Simulation summary

Nb₃MoN₄ (P-6m2, #187) was studied in AM05, where its density of states within about 0.2 eV of the Fermi level equals 0.272 states/eV per atom.
D022 TiAl3 (I4/mmm) was studied in r²SCAN, where its density of states within about 0.2 eV of the Fermi level equals 0.403 states/eV per atom, its mean Fermi velocity equals 5.009 10⁵ m/s, its Drude plasma energy (mean over directions) equals 4.431 eV, its Drude plasma energy (in the basal plane) equals 4.567 eV, its Drude plasma energy (along c) equals 4.147 eV and its resistivity times mean free path, ρλ (mean over directions) equals 14.27 10⁻¹⁶ Ω m².